Simulation summary

Compound & Symmetry & Case & Theory & Result \\
\hline
MnRhNiGe & F-43m & - & DFT-PBE & density of states within about 0.2 eV of the Fermi level 0.819 states/eV per atom; mean Fermi velocity 3.492 10⁵ m/s; spin polarisation near the Fermi level -33.81 %; largest spin moment on one atom 3.440 μB \\
Fe2STe & - & 2D form, +2.4% uniaxial strain in its plane, at right angles to a shortest lattice vector & BLYP & density of states within about 0.2 eV of the Fermi level 0.684 states/eV per atom \\
Ta2Nb2Si3Ge & Pm & -0.75% biaxial strain in the (001) plane & PBEsol+SOC & density of states within about 0.2 eV of the Fermi level 0.383 states/eV per atom \\
LiLaAg2 & P4/mmm & +0.8% uniaxial strain along [110] & rSCAN & density of states within about 0.2 eV of the Fermi level 0.642 states/eV per atom; mean Fermi velocity 5.303 10⁵ m/s; energy relative to the unstrained cell 0.091 meV/atom; uniaxial stress, positive in tension 0.183 GPa \\
MnMoGe2 & P21 & +2% biaxial strain in the (001) plane & WC & density of states within about 0.2 eV of the Fermi level 0.597 states/eV per atom; spin polarisation near the Fermi level 1.75 %; largest spin moment on one atom 2.634 μB \\
Y2Mn2O3S3 & P-4m2 & - & DFT-PBEsol & density of states within about 0.2 eV of the Fermi level 0.433 states/eV per atom; largest spin moment on one atom 2.816 μB \\
CaNTe3 & R-3 & - & DFT (LDA) & density of states within about 0.2 eV of the Fermi level 0.256 states/eV per atom \\
LuIn3 & Pm-3m & - & MS2 & density of states within about 0.2 eV of the Fermi level 0.432 states/eV per atom \\
AgCu3Ni2Sn2 & Pm & -1% biaxial strain in the (001) plane & DFT-PBEsol & density of states within about 0.2 eV of the Fermi level 0.424 states/eV per atom; energy relative to the unstrained cell 1.834 meV/atom; mean in-plane stress, positive in tension -2.111 GPa \\
CoRhNiAl3 & P3m1 & - & WC & density of states within about 0.2 eV of the Fermi level 0.629 states/eV per atom; spin polarisation near the Fermi level -3.29 %; largest spin moment on one atom 0.340 μB \\
Co2Pd2GeSi3 & Pm & - & DFT-PBEsol & density of states within about 0.2 eV of the Fermi level 0.308 states/eV per atom \\
B2 CoAl & Pm-3m & - & DFT (LDA) & density of states within about 0.2 eV of the Fermi level 0.426 states/eV per atom; mean Fermi velocity 3.271 10⁵ m/s \\